{"compound": "GaP doped with magnesium to a concentration of 4×10¹⁴ cm⁻³ at a strain of +0.43%", "method": "effective-mass theory with HSE06 parameters and dopant level, in ionisation statistics", "impurity freeze-out temperature [K]": 73.2}
{"compound": "RuSrP", "space_group": "No. 129", "method": "r2SCAN+rVV10", "crystal density [g/cm^3]": 5.06, "decomposition energy ΔEd (compound minus competing phases) [meV per atom]": 25, "cohesion energy [eV/atom]": 5.00, "N(EF) [per eV per atom]": 0.57}